DFT (r2SCAN) run on palladium silicide [P6̄2m, No. 189], migration of the Na interstitial finished: Bader charge on Na at the saddle point = 0.77 e, Na magnetic moment at the saddle point = 0 μ_B, saddle-point relaxation volume = 30.4 Å^3, closest Na-Pd contact in the saddle-point configuration = 2.44 Å, closest Na-Si contact in the saddle-point configuration = 2.61 Å
DFT (r2SCAN) run on Ta₄N₃ [I4/mmm, No. 139], Ta-site Na, vacancy-ordered rock-salt structure, lowest-energy inequivalent site finished: Na Bader charge = 0.81 e, magnetic moment on the Na atom = 0 μ_B, defect relaxation volume = 0.8 Å^3, closest Na-N contact = 2.23 Å
DFT (r2SCAN) run on added Na atom in a-Ti₄₇N₃₃O₂₀, largest interstitial voids as initial sites, relaxed, arithmetic mean over sites (remark: a learned potential made the glass) finished: q_Bader(Na) at the lowest-barrier saddle point = 0.83 e, Bader atomic volume of Na at the saddle point of the lowest-barrier jump = 7.1 Å^3, magnetic moment of Na at the saddle point of the jump with the lowest migration barrier = 0 μ_B, NN distance of Na (saddle point, lowest-barrier hop) = 2.06 Å